Compound  Symmetry  System  expt.  Theory  Remark  Result
trigonal C3SiTaTi5  P3m1  -  -  revTPSS  -  density of electronic states g(E) within roughly 0.2 eV on either side of the Fermi level 0.674 states/eV per atom
triclinic Br4C4S3  P-1  (010) biaxial strain, ε = -0.75%  -  LDA  -  CBM effective mass 1.71 mₑ
orthorhombic CrFeH  Pmma  (100) biaxial strain, ε = +0.75%  -  HSE06  -  density of electronic states g(E) within roughly 0.2 eV on either side of the Fermi level 0.497 states/eV per atom
Cu3Au-type GeMn3  -  (111) biaxial strain, ε = +0.8%  unstrained GeMn3 (D0_22, I4/mmm): saturation moment per atom 0.23 μB (298 K, composition Mn3.4Ge)  LAK  -  net spin moment 2.47 μB per atom
orthorhombic Ge2HfRu4Si2Zr2  Immm  -  -  LDA  -  density of electronic states g(E) within roughly 0.4 eV on either side of the Fermi level 0.639 states/eV per atom
cubic Be4FeSn  F-43m  -  -  PBEsol  -  bulk modulus B_0 154 GPa
MgZn3SeSTe2  Cm  -  -  r2SCAN  -  cell volume per atom 25.6 Å3/atom
tetragonal C4Cr4Sc  I4/m  at 2 GPa  -  LDA  -  density of electronic states g(E) within roughly 0.2 eV on either side of the Fermi level 0.786 states/eV per atom
monoclinic Ag4GeS6Si  Cm  -  -  PBEsol  -  CBM effective mass 0.16 mₑ
monoclinic HfN4Ru3  C2/m  -  -  PET-MAD-S 1.6 (machine-learned potential)  without LO-TO splitting  highest-frequency Γ mode without LO–TO splitting 627 cm^-1
cubic AlFeRuTa  F-43m  -  -  PBEsol  -  bulk modulus B_0 248 GPa
orthorhombic Nb3Pt8Zr  Immm  -  -  AM05  doubtful: it includes the strain energy of another functional's geometry  formation energy per atom -0.75 eV per atom
monoclinic O6PtY2Zn  C2/m  -  -  SCAN  -  theoretical minimum vertical band gap 2.459 eV
CHf2S MAX phase  -  -3% biaxial (0001) strain at constant perpendicular cell length  -  PBEsol  -  density of electronic states g(E) within roughly 0.2 eV on either side of the Fermi level 0.159 states/eV per atom; strain energy E_s 40.20 meV per atom; half-trace of the in-plane stress tensor (compression negative) -15.34 GPa
Ga2In2P3As  I-4m2  -  -  vdW-DF3-opt2  doubtful: it includes the strain energy of another functional's geometry  formation energy per atom -0.25 eV per atom
rhombohedral Al3AuZr2  R-3m  -  -  WC  -  cell volume per atom 17.5 Å3/atom